DFT results

r2SCAN meta-GGA gives V_O–F complex near the a-Al2O3/a-SiO2 interface (depth in a-Al2O3 = 2.1 Å, relative to interface 1) (remark: one site in one model; an unsure charge correction; a lower structure may be missing; not checked against measurements) a binding energy (positive if bound) relative to a free F atom (Fermi level at the VBM of amorphous Al2O3) of 4.00 eV and a binding energy (positive if bound) relative to a free F atom (Fermi level at mid-gap of amorphous Al2O3) of 6.18 eV.
HISS gives an interfacial N dangling bond backed by three Ga, with F added, in Si3N4 on the polar faces of GaN (in the GaN, 1.1 Å away from interface 2 with Si3N4, nitrogen face (000-1)) (remark: one site in one model; the site was built around H, so may be tight; a lower structure may be missing; the passivant doesn't stay bonded at the defect; the defect moves or rebonds away from this site; its depth differs with its charge; not checked against measurements) a binding energy (positive if bound) relative to a free F atom (charge -1 before and after) of 3.25 eV, a binding energy (positive if bound) relative to a free F atom (Fermi level at mid-gap of GaN) of 3.25 eV and a binding energy (positive if bound) relative to a free F atom (Fermi level at the CBM of GaN) of 5.13 eV.